formula & case & theory & remark & doping-induced shift of the lowest level of the split conduction band edge [eV] & spectral weight of the lowest sublevel of the split CBM [%] & doping-induced shift of the second-lowest level of the split conduction band edge [eV] & spectral weight of the second-lowest CBM-derived level [%] & energy shift upon doping of the third-lowest level of the split conduction band minimum [eV] & spectral weight of the third-lowest component of the split conduction band edge [%] \\
\hline
S-doped InAlP2 (P4̅m2), 1.56% S_P, 3.4×10²⁰ cm⁻³ & neutral dopants arranged periodically in an ordered alloy, fixed undoped r2SCAN cell, without spin-orbit interaction & LAK on r2SCAN geometries & not checked against measurements & -0.101 & 37 & 0.005 & 50 & 0.126 & 12 \\